Calculated properties

Q: What does r2SCAN on HSE06 geometries give for a substitutional Mg impurity at the Sn site (Mg_Sn) in rutile tin(IV) oxide (#136) (charge +1, spin 3/2, about Cs symmetry, nucleus: Sn with 6 O at 2.01 to 2.16 Å, 2.16 Å from the atom with the most spin, mean of 2 alike) (remark: a lower, rearranged state exists; the ground state is unsure; the isotropic part lacks core polarization)?
A: The isotropic ¹¹⁹Sn hyperfine coupling a is 54.0 MHz and the axial ¹¹⁹Sn hyperfine coupling b (A∥ = a + 2b) is 1.79 MHz.